{"compound": "NbKS₃", "space_group": "Amm2, no. 38", "system": "-1.2% uniaxial strain along [001]", "method": "PBEsol", "remark": "doubtful: the k-mesh, or the interpolation on it, may be too coarse", "strain energy E_s [meV atom⁻¹]": 0.482}
{"compound": "MgZnHg2Te4", "space_group": "I-42m", "system": "+2% biaxial strain in the (001) plane", "method": "r²SCAN", "strain energy E_s [meV atom⁻¹]": 3.537, "average in-plane stress (σ_xx + σ_yy)/2 (tensile > 0) [GPa]": 0.842}
{"compound": "InCdRbI₄Br₂", "space_group": "C2, no. 5", "system": "+1.5% biaxial strain in the (001) plane, other dimensions held", "method": "r²SCAN", "strain energy E_s [meV atom⁻¹]": 1.963, "average in-plane stress (σ_xx + σ_yy)/2 (tensile > 0) [GPa]": 0.545}
{"compound": "In₃Cu₂Ti₃", "space_group": "P6̄2m, no. 189", "system": "+0.8% biaxial strain in the (0001) plane", "method": "SevenNet-l3i5 (machine-learned potential)", "strain energy E_s [meV atom⁻¹]": 0.800, "average in-plane stress (σ_xx + σ_yy)/2 (tensile > 0) [GPa]": 0.896}
{"compound": "ethenetetracarbonitrile", "space_group": "P2₁/c, no. 14", "system": "+1.6% biaxial strain in the (010) plane, other dimensions held", "method": "SevenNet-l3i5+D3(BJ) (machine-learned potential)", "strain energy E_s [meV atom⁻¹]": 0.550, "average in-plane stress (σ_xx + σ_yy)/2 (tensile > 0) [GPa]": 0.342}
{"compound": "monoclinic ferric niobate", "space_group": "P2/c, no. 13", "system": "+2% biaxial strain in the (001) plane, other dimensions held", "method": "MACE-MPA-0 (machine-learned potential)", "strain energy E_s [meV atom⁻¹]": 10.90, "average in-plane stress (σ_xx + σ_yy)/2 (tensile > 0) [GPa]": 7.317}
{"compound": "Sn4Pb2STe5", "space_group": "P3m1", "system": "-3% uniaxial strain along [11-20]", "method": "PBEsol", "strain energy E_s [meV atom⁻¹]": 4.338, "longitudinal stress in uniaxial tension (+) or compression (−) [GPa]": -1.417}
{"compound": "InTi₂N MAX phase", "system": "-2.4% uniaxial strain along [1-100]", "method": "PET-OMAD-S (machine-learned potential)", "strain energy E_s [meV atom⁻¹]": 4.800, "longitudinal stress in uniaxial tension (+) or compression (−) [GPa]": -4.975}
{"compound": "MAX-phase InZr₂N", "system": "+1.6% biaxial strain in the (0001) plane", "method": "HSE06", "remark": "doubtful", "strain energy E_s [meV atom⁻¹]": 6.969}
{"compound": "CuAuBr₆", "space_group": "R3̄, no. 148", "system": "-3% biaxial strain in the (0001) plane, other dimensions held", "method": "PET-OMat-S (machine-learned potential)", "strain energy E_s [meV atom⁻¹]": 6.288, "average in-plane stress (σ_xx + σ_yy)/2 (tensile > 0) [GPa]": -1.248}
{"compound": "As₂S₂Se", "space_group": "R3m, no. 160", "system": "-0.5% biaxial strain in the (0001) plane", "method": "r2SCAN+D3(BJ)", "strain energy E_s [meV atom⁻¹]": 0.539, "average in-plane stress (σ_xx + σ_yy)/2 (tensile > 0) [GPa]": -0.772}
{"compound": "ZrCdN₂", "space_group": "I4₁/amd, no. 141", "system": "+1.5% uniaxial strain along [001]", "method": "PBEsol", "strain energy E_s [meV atom⁻¹]": 0.800, "longitudinal stress in uniaxial tension (+) or compression (−) [GPa]": 1.589}
{"compound": "V₂RbCsN₄", "space_group": "F4̄3m, no. 216", "system": "-1.2% biaxial strain in the (001) plane", "method": "MS-PBEl", "strain energy E_s [meV atom⁻¹]": 2.260, "average in-plane stress (σ_xx + σ_yy)/2 (tensile > 0) [GPa]": -1.534}
{"compound": "Zn₄Mg₄S₇Se", "space_group": "P3m1, no. 156", "system": "-1.5% biaxial strain in the (10-10) plane", "method": "PBEsol", "strain energy E_s [meV atom⁻¹]": 3.324, "average in-plane stress (σ_xx + σ_yy)/2 (tensile > 0) [GPa]": -1.595}
{"compound": "B4P3As", "space_group": "I-42m", "system": "-3% uniaxial strain along [001], other dimensions held", "method": "PBEsol", "strain energy E_s [meV atom⁻¹]": 11.45, "longitudinal stress in uniaxial tension (+) or compression (−) [GPa]": -10.13}
{"compound": "SiSn", "space_group": "P3̄m1, no. 164", "system": "+2% uniaxial strain along [11-20]", "method": "SG4", "strain energy E_s [meV atom⁻¹]": 3.102, "longitudinal stress in uniaxial tension (+) or compression (−) [GPa]": 1.791}